At the PET-MAD-S 1.6 (machine-learned potential) level, the trigonal AlScN2(11-20) surface (P3m1, #156) (t_film = 8.3 Å) shows a surface energy of 1.60 J/m2.

According to MACE-MPA-0 (machine-learned potential), the (010) surface of orthorhombic HZO (HfZrO4) (Pmmn, #59) (t_film = 5.4 Å) has a surface energy of 1.58 J/m2.

According to DFT-PBE, the NiAs-type nickel bismuthide(10-10) surface (P6_3/mmc, #194) (t_film = 3.6 Å) (remark: doubtful: it includes the strain energy of another functional's geometry) has a surface energy of 0.56 J/m2.

At the DFT (LDA) level, the ilmenite magnesium titanate(0001) surface (t_film = 9.2 Å) (remark: doubtful: it includes the strain energy of another functional's geometry) shows a surface energy of 1.28 J/m2.

According to DFT (LDA), the (001) surface of orthorhombic dinickel germanide (Ni2Ge) (Pnma, #62) (t_film = 10.9 Å) (remark: doubtful: it includes the strain energy of another functional's geometry) has a surface energy of 2.36 J/m2.

At the SevenNet-l3i5 (machine-learned potential) level, the orthorhombic GeSc2SeTe3(100) surface (Imm2, #44) (t_film = 5.8 Å) shows a surface energy of 0.13 J/m2.

At the DFT-PBE level, the monoclinic NbTaO5(010) surface (P2_1/m, #11) (t_film = 3.8 Å) (remark: doubtful: it includes the strain energy of another functional's geometry) shows a surface energy of 0.49 J/m2.

At the DFT (r2SCAN) level, the orthorhombic NbTiO4(010) surface (Cmmm, #65) (t_film = 13.5 Å) shows a surface energy of 0.63 J/m2.

According to PET-OMat-S (machine-learned potential), the tetragonal Pd4Se(001) surface (P-42_1c, #114) (t_film = 8.5 Å) has a surface energy of 1.06 J/m2.

At the DFT-PBE level, the monoclinic AlMg(001) surface (P2/m, #10) (t_film = 22.7 Å) (remark: doubtful: it includes the strain energy of another functional's geometry) shows a surface energy of 0.65 J/m2.

According to DFT (LDA), the (110) surface of TaNbRu2 (P4/mmm) (6.4 Å film) (remark: doubtful: it includes the strain energy of another functional's geometry) has a surface energy of 2.93 J/m2.

According to PET-MAD-S 1.6 (machine-learned potential), the monoclinic GeTi2O6(001) surface (C2, #5) (t_film = 11.9 Å) has a surface energy of 1.76 J/m2.